First-principles data

Compound	Space group	System	Theory	Remark	Result
hydroxylated monoclinic HfO₂(1̄11) surface bearing 2.3 terminal OH and 2.3 bridging OH per nm²	-	reaction O-H* + O-InMe2* → (O)2InMe* + CH4 (later ligand exchange; following O-H* + InMe3 → O-InMe2* + CH4; the grafted In is bonded to one O and one OH of the surface), computational cell spanning 1.31 nm^2	rev-vdW-DF2//r2SCAN+rVV10	r2SCAN+rVV10 missed its lab check on barriers	activation energy 1.51 eV; reverse activation energy relative to the adsorbed products 1.20 eV
quartz (silicon dioxide)	P3₂21, trigonal	Mg-Cu pair (Mg_Si–Cuᵢ), charge -1, atom: Cu with 4 O at 1.98 to 2.53 Å, part of the defect	r2SCAN ΔSCF	such values missed their lab check, which had only other elements	Cu 2p core-level shift with respect to the copper interstitial in the +1 charge state -2.72 eV; initial-state component of the Cu 2p XPS chemical shift, referenced to the copper interstitial in the +1 charge state -2.65 eV; core-hole screening contribution to the Cu 2p binding-energy shift with respect to the copper interstitial with charge +1 -0.07 eV